[PBEsol] HfZrMoIr (F-43m), V_Ir⁰ defect, 32-atom cell, from the pure elements: defect formation energy = 3.98 eV
[PBEsol] Pt7Cu5 (Pmm2), V_Cu⁰ defect (next to 6 Cu and 6 Pt), 36-atom cell, Cu-rich: defect formation energy = 1.25 eV
[LDA] Pd2NiTe6 (P-31m), V_Te⁰ defect, 27-atom cell, from the pure elements (remark: doubtful: it includes the strain energy of another functional's geometry): defect formation energy = 1.77 eV
[mBEEF] YCu4Ga (Cmmm), neutral Cu vacancy (6-fold site), 36-atom cell, from the pure elements (remark: doubtful: it includes the strain energy of another functional's geometry): defect formation energy = 0.93 eV